DFT results

We ran PET-OMat-S (machine-learned potential) on GeSi₃ [R3m, rhombohedral] (+3% equibiaxial strain in (0001), other strain components zero) and found that its lowest optical phonon at the zone centre (negative if imaginary) is 100.1 cm⁻¹.
We ran GGA-PBEsol on w-boron nitride ((101̄0) in-plane biaxial strain of -3%) and found that its lowest optical phonon at the zone centre (negative if imaginary) is 467.6 cm⁻¹.
When GaAl₂P₃ [P3m1, trigonal] is calculated with DFT-LDA, the lowest optical phonon at the zone centre (negative if imaginary) is 81.25 cm⁻¹ and the mean electronic relative permittivity is 9.074.
We ran GGA-PBEsol on betaII-lithium orthovanadate and found that its lowest optical phonon at the zone centre (negative if imaginary) is 141.3 cm⁻¹, its mean electronic relative permittivity is 3.248 and its long-wavelength refractive index (mean over directions) is 1.802.
We ran MACE-MPA-0 (machine-learned potential) on Ge2AlTaO6 [P4/mmm] and found that its lowest optical phonon at the zone centre (negative if imaginary) is -254.4 cm⁻¹.
When CrB-type ScSi [Cmcm] is calculated with r2SCAN meta-GGA, the lowest optical phonon at the zone centre (negative if imaginary) is 191.9 cm⁻¹.
We ran PET-OMat-S+D3(BJ) (machine-learned potential) on SnGeO₄ [Cmmm, orthorhombic] and found that its lowest optical phonon at the zone centre (negative if imaginary) is 87.73 cm⁻¹.
We ran GFN1-xTB (tight binding) on SnSi₂Ge₃ [Imm2, orthorhombic] (under uniaxial strain of -1% in the [001] direction) and found that its lowest optical phonon at the zone centre (negative if imaginary) is 51.28 cm⁻¹.